formula; system; theory; Bader charge of the reacting Cl atom at the transition state [e]; Bader charge of the reacting H atom at the transition state [e]; Bader charge of the reacting O atom at the transition state [e]
NiCl2(10-14); ligand transfer Cl* + Hdmae → dmae* + HCl (dmae = 2-dimethylaminoethoxide), which hands dmae to a top Ni atom (originally bonded to 5 Cl), A = 1.44 nm² per surface cell; r2SCAN+rVV10; -0.62; 0.53; -1.17